First-principles data

tetragonal PdGa5 (No. 140), neutral palladium vacancy defect, 24-atom simulation cell, Pd-rich chemical potentials
functional: PBE
remark: doubtful: it includes the strain energy of another functional's geometry
formation enthalpy: 1.57 eV

Si4C3Ge (Pmm2), neutral Cu interstitial, 32-atom cell, from the pure elements
functional: PET-OMAD-S (machine-learned potential)
formation enthalpy: 3.41 eV

Co2AlO4 (Imma), neutral Co-on-Al antisite, 28-atom cell, from the pure elements
functional: PBE
formation enthalpy: 4.62 eV

orthorhombic PtSi (No. 62), neutral boron in an interstitial position, 32-atom simulation cell, Si-rich chemical potentials
functional: PBEsol
formation enthalpy: 4.01 eV

rhombohedral HfZrC2 (No. 166), neutral zirconium vacancy defect, 28-atom host supercell, chemical potentials taken from the elemental phases
functional: PBEsol
formation enthalpy: 9.53 eV

cubic CoAl2O4 (No. 227), neutral cobalt on the aluminum site, 28-atom host supercell, chemical potentials taken from the elemental phases
functional: r2SCAN+rVV10
remark: doubtful: it includes the strain energy of another functional's geometry
formation enthalpy: 5.80 eV

cubic perovskite BaZrO3, neutral barium self-interstitial, 40-atom host supercell, chemical potentials taken from the elemental phases
functional: LDA
remark: doubtful: it includes the strain energy of another functional's geometry
formation enthalpy: 8.45 eV

In3PSb2 (P3m1), neutral Sb-on-P antisite, 24-atom cell, from the pure elements
functional: MACE-MPA-0 (machine-learned potential)
formation enthalpy: 0.03 eV

galena (PbS), neutral sulfur vacancy defect, 32-atom simulation cell, Pb-rich chemical potentials
functional: PBEsol
remark: doubtful: it includes the strain energy of another functional's geometry
formation enthalpy: 1.19 eV

In3GaSe3S (P3m1), neutral S-on-Se antisite (site 3 of 3), 32-atom cell, from the pure elements
functional: PET-OMat-S+D3(BJ) (machine-learned potential)
formation enthalpy: -0.26 eV

tetragonal Bi2O2Se (No. 139), neutral selenium vacancy defect, 25-atom host supercell, chemical potentials taken from the elemental phases
functional: MACE-MPA-0 (machine-learned potential)
formation enthalpy: 1.58 eV

rhombohedral Li2SbNbO6 (No. 148), neutral niobium on the antimony site, 40-atom host supercell, chemical potentials taken from the elemental phases
functional: PBEsol
remark: doubtful
formation enthalpy: -4.62 eV

trigonal In3Ga2AlP6 (No. 156), neutral gallium on the indium site (site 3 of 3), 36-atom host supercell, chemical potentials taken from the elemental phases
functional: PET-OMat-S+D3(BJ) (machine-learned potential)
formation enthalpy: -0.54 eV

pyrite-type CuTe2, neutral copper on the tellurium site, 24-atom simulation cell, Te-rich chemical potentials
functional: PET-MAD-S 1.6 (machine-learned potential)
formation enthalpy: 1.03 eV

orthorhombic PtNi2 (No. 71), neutral nickel vacancy defect, 27-atom simulation cell, Pt-rich chemical potentials
functional: PBEsol
formation enthalpy: 1.41 eV

monoclinic Si5C4Ge (No. 8), neutral carbon vacancy defect (site 3 of 4), 30-atom host supercell, chemical potentials taken from the elemental phases
functional: r2SCAN
remark: doubtful: it includes the strain energy of another functional's geometry
formation enthalpy: 2.94 eV